We ran HSE06 on r²SCAN geometries on an O atom (bonded to 2 In and 1 Zn; 2.01 Å from the defect) at an O vacancy holding one H (charge +1; as H on metal; the missing O was bonded to 2 In, 1 Ga and 1 Zn; nearest metals Ga at 1.8 Å, Zn at 2.0 Å, In at 2.5 Å, In at 3.1 Å and In at 3.7 Å) in reduced-density amorphous InGaZnO<sub>4</sub> (ρ = 5.24 g cm⁻³) (remark: such values missed their lab check; a learned potential made the glass) and found that its C_Q (e²qQ/h) of ¹⁷O is 5.46 MHz.
We ran LAK + a Boltzmann-Landauer line model on a polycrystalline fluorite CoSi2 interconnect line with a 1 nm nonconducting liner (trench twice as deep as wide, 295 K, diffuse walls, grains as long as the conductor is wide) (remark: not checked against measurements; some of the line model's inputs missed their lab checks; the grain boundaries' resistance may not be converged; a grain boundary is taken without spin, though a magnetic state lies lower; the grain boundaries' resistance may depend on the cell) and found that its line resistance (8 nm trench width) is 6890 Ω/μm, its line resistance (10 nm trench width) is 3230 Ω/μm, its line resistance (15 nm trench width) is 905 Ω/μm, its line resistance (20 nm trench width) is 391 Ω/μm, its line resistance (50 nm trench width) is 34.9 Ω/μm and its line resistance (12 nm trench width) is 1800 Ω/μm.
We ran ωB97M-V//ωB97X-D3(BJ) on the gas-phase dissociation W(NtBu)2(NMe2)⁺ → W(NtBu)(NMe2) + NtBu⁺ (rearranged) (remark: not checked against measurements; a ground state's spin is unsure) and found that its energy of dissociation at 0 K is 5.13 eV.
We ran PBEsol ΔSCF on r²SCAN geometries on interstitial Si in zinc-blende SiGe (F-43m) (an ordered alloy, charge 0, atom: Si with 4 Si at 2.35 to 2.49 Å and 1 Ge at 2.56 Å, part of the defect) (remark: such values missed their lab check; one k-point can split like atoms by about 0.3 eV; the frozen core may make Si's shifts 10 to 20% too large) and found that its change in silicon 2p binding energy from its perfect-crystal value is 0.11 eV.
When the gas-phase reaction [MoO2Cl2]2 → 2 MoO2Cl2 is calculated with CCSD(T)//PBE0-D3(BJ) (remark: not checked against measurements; the dimer is a loose pair), the dissociation enthalpy at 298 K is 26.9 kJ mol⁻¹.
We ran HSE06 on Cu_ad on free-standing ML 2H-WSe<sub>2</sub> (remark: such sites, shapes and spins missed their lab check) and found that its height of the Cu atom above the outermost atomic plane (q = 0) is 1.56 Å, its Bader net charge on copper in charge state 0 is 0.23 e, its overall spin moment when the charge is -1 is 0.0 μB, its minimum Cu–Se distance for defect charge -1 is 2.61 Å, its height of the Cu atom above the outermost atomic plane (q = -1) is 1.86 Å and its Bader net charge on copper in charge state -1 is 0.01 e.
When the gas-phase dissociative electron attachment e⁻ + GeH2(iBu) → GeH(iBu)⁻ + H is calculated with CCSD(T)//ωB97X-D3(BJ) (remark: not checked against measurements), the reaction threshold energy from thermochemistry at 0 K is 1.52 eV.
We ran r²SCAN-D4/SMD//B3LYP-D4 with 12 explicit outer waters on the aqueous equilibrium [MoO3(OH)]⁻ + H4SiO4 ⇌ [MoO3(H3SiO4)]⁻ + H2O (ligand, in any protonation state: silicate) (remark: not checked against measurements, and ωB97M-V/SMD's mean absolute error on binding constants is 1.8 log units) and found that its log K at 25 °C is -0.6.
When oxygen incorporated on the carbon sublattice next to a carbon vacancy in 3C-silicon carbide (F-43m) (3C polytype, charge +1, spin 1/2, about Cs symmetry, nucleus: Si with 3 C at 1.87 to 1.91 Å and 1 Si at 2.63 Å, with the most spin, mean of 2 alike) is calculated with r²SCAN on HSE06 geometries (remark: the isotropic part lacks core polarization), the isotropic hyperfine constant a(²⁹Si) is -231 MHz and the ²⁹Si dipolar hyperfine coupling T (A∥ = a<sub>iso</sub> + 2T) is -28.8 MHz.
When anatase TiO<sub>2</sub>:Nd (2 Nd replacing Ti, 1 O vacancy, 12-formula-unit cell) (lowest-energy configuration found, relaxed to zero stress, space group P1, parent anatase axes with a ≤ b, single domain at 0 K and constant strain) is calculated with PBEsol (remark: the same calculation in r2SCAN+rVV10 missed its lab check; the anatase cell is partly reconstructed), the effective dielectric constant along the a axis over a ±1 MV/cm field range is 35.3, the change in a-axis polarization from 0 to 1 MV/cm for the field polarity with the smaller response is 3.02 μC cm⁻², the stored energy density at 1 MV/cm along a (stiffer field polarity) is 1.50 J/cm³, the polarization change ΔP along a under 1 MV/cm applied in the dielectrically softer sense is 3.05 μC cm⁻² and the energy stored per unit volume at 1 MV/cm along a, in the more easily polarised sense is 1.51 J/cm³.
We ran B3LYP-D4/C-PCM on the third transition state in the aqueous cleavage of the Si-N bond of Si(NH2)3-NHSiH3 (a cluster model of silicon nitride) by HF with H3PO4 (3 further explicit waters, etchant at 1 mol/L, its parts already together, associative path; at this point: Si-O forms) and found that its Si–N(leaving group) distance is 1.724 Å, its imaginary frequency (absolute value) is 87 1/cm, its r(Si–O, forming) is 2.658 Å and its bond angle between the attacking and departing groups is 80 °.
When the band of the C-H stretch of CH3 bonded to N (the 4th highest in wavenumber of 5 such; 2 modes per cell) at the reacting site after the step Hf(NMe2)4 → Hf(NMe2)3* + NMe2* on bare Ru(0001) (1.0 nm² cell) is calculated with r²SCAN+rVV10 (remark: the product may have lower forms), the ⟨d⟩ of the stretching bonds is 1.109 Å and the bond-parallel Cartesian force constant k<sub>∥</sub> between the two bonded atoms is 25.3 eV/Å².
When cerium incorporated on the hafnium sublattice in monoclinic hafnia (P2<sub>1</sub>/c) is calculated with r2SCAN, the unpaired-electron count n<sub>unp</sub> at a net charge of 0 is 0.0, the unpaired-electron count n<sub>unp</sub> at a net charge of -1 is 1 and the m<sub>loc</sub>(Ce), q = -1, PAW-sphere projection is 0.93 μB.
When the reaction of Rh(CH<sub>2</sub>CHCH<sub>2</sub>)(CO)<sub>2</sub>(g) with 1/4 H<sub>2</sub>O(g) to give Rh(s), 11/12 CH<sub>3</sub>CHCH<sub>2</sub>(g) and 9/4 CO(g) is calculated with optB88-vdW//rev-vdW-DF2 (remark: this method missed its lab check, putting depositions too far uphill), the reaction energy (electronic) is 1.05 eV, the ΔG at 200 °C with each gas at 1 bar is -0.36 eV, the ΔG at 300 °C with each gas at 1 bar is -0.63 eV and the ΔG at 400 °C with each gas at 1 bar is -0.90 eV.
We ran HSE06 (relaxed in HSE06) on Cl interstitial in amorphous In-Ga-O (In:Ga = 3:1) (averaged across sites, E<sub>F</sub> at the CBM, relative to half the Cl<sub>2</sub> energy) (remark: a learned potential made the glass; not checked against measurements) and found that its E<sub>f</sub> (q = -1) is 0.07 eV.
We ran r²SCAN+rVV10//rev-vdW-DF2 on ZnI* dissociation to Zn* and I* on the Mo(110) surface (remark: the same calculation in rev-vdW-DF2 missed its lab check; a bond is so stretched that an adsorbate may be little more than its pieces; the path may rise further; the barrier may be far too high, as the path may not begin at the reactant's lowest pose; the path may not begin at the reactant's pose; only an estimate, as no saddle converged) and found that its activation energy from the adsorbed reactant is 0.90 eV.